## Nb2Ge (space group #140), spin-orbit: if heavy
linear response in r²SCAN results
electron-phonon coupling λ: 0.72

## TiNb5C5 (space group C2/m)
linear response in PBEsol results
electron-phonon coupling λ: 0.40